Formula; Case; Functional; Remark; Result
gaseous LaI2; name: lanthanum diiodide; ωB97M-V//ωB97X-D3(BJ); "not checked against measurements; probably a little low, as the bonds to iodine come out too short"; "vertical electron affinity 1.30 eV; anion vertical detachment energy 1.65 eV"
gaseous WI6; name: tungsten hexaiodide; ωB97M-V//ωB97X-D3(BJ); "not checked against measurements; far from the other functionals; the neutral has a lower form; probably a little low, as the bonds to iodine come out too short"; vertical electron affinity 4.47 eV
gaseous SeHI; name: hydridoiodoselenium; B2GP-PLYP-D3(BJ)//ωB97X-D3(BJ); "not checked against measurements; probably a little low, as the bonds to iodine come out too short"; "vertical electron affinity 0.77 eV; anion vertical detachment energy 2.68 eV"
gaseous Ir(CO)(NH3); name: ammine(carbonyl)iridium; PBE0-D3(BJ)//ωB97X-D3(BJ); "not checked against measurements; includes a large, rough spin-orbit shift"; "vertical electron affinity 0.38 eV; adiabatic electron affinity 0.52 eV; anion vertical detachment energy 0.56 eV"
gaseous CoI2; name: cobalt diiodide; ωB97M-V//ωB97X-D3(BJ); "not checked against measurements; probably a little low, as the bonds to iodine come out too short"; "vertical electron affinity 2.86 eV; anion vertical detachment energy 2.96 eV"
gaseous WCpH; name: (cyclopentadienyl)hydridotungsten; B2GP-PLYP-D3(BJ)//ωB97X-D3(BJ); "not checked against measurements; spin-contaminated"; vertical electron affinity 0.78 eV
gaseous Ni(CO)2(CNMe); name: dicarbonyl(methyl isocyanide)nickel; r²SCAN-D4//ωB97X-D3(BJ); not checked against measurements; "vertical electron affinity 0.49 eV; adiabatic electron affinity 0.97 eV; anion vertical detachment energy 1.41 eV"
gaseous Mo(CO)3; name: tricarbonylmolybdenum; B2GP-PLYP-D3(BJ)//ωB97X-D3(BJ); not checked against measurements; "vertical electron affinity 1.24 eV; adiabatic electron affinity 1.33 eV; anion vertical detachment energy 1.32 eV"
gaseous FeBr2(CO); name: dibromo(carbonyl)iron; PBE0-D3(BJ)//ωB97X-D3(BJ); "not checked against measurements; the double hybrid and the other functionals disagree"; vertical electron affinity 1.78 eV
gaseous InOI; name: iodooxoindium; CCSD(T)//ωB97X-D3(BJ); "not checked against measurements; probably a little low, as the bonds to iodine come out too short"; "vertical electron affinity 1.00 eV; anion vertical detachment energy 3.08 eV"
gaseous SnBrI; name: bromoiodotin; r²SCAN-D4//ωB97X-D3(BJ); "not checked against measurements; probably a little low, as the bonds to iodine come out too short"; "vertical electron affinity 1.59 eV; anion vertical detachment energy 1.88 eV"
gaseous Ru(PH3); name: (phosphine)ruthenium; ωB97M-V//ωB97X-D3(BJ); "not checked against measurements; a species has a lower, rearranged form; spin-contaminated"; vertical electron affinity 0.32 eV
gaseous TiF4(CO); name: carbonyltetrafluorotitanium; ωB97M-V//ωB97X-D3(BJ); not checked against measurements; "vertical electron affinity 0.68 eV; adiabatic electron affinity 1.69 eV; anion vertical detachment energy 2.61 eV"
gaseous Ir(CNMe); name: (methyl isocyanide)iridium; PBE0-D3(BJ)//ωB97X-D3(BJ); "not checked against measurements; includes a large, rough spin-orbit shift"; "vertical electron affinity 0.27 eV; adiabatic electron affinity 0.81 eV; anion vertical detachment energy 1.08 eV"
gaseous Zr(OEt)2; name: diethoxozirconium; B2GP-PLYP-D3(BJ)//ωB97X-D3(BJ); "not checked against measurements; a ground state's spin is unsure; spin-contaminated; an electronic state is unsure"; vertical electron affinity 0.22 eV
gaseous Cu(OH)(Me-amd); name: (N,N'-dimethylacetamidinato)(hydroxo)copper; PBE0-D3(BJ)//ωB97X-D3(BJ); "not checked against measurements; the double hybrid and the other functionals disagree"; "vertical electron affinity 0.78 eV; adiabatic electron affinity (the anion is rearranged) 1.91 eV"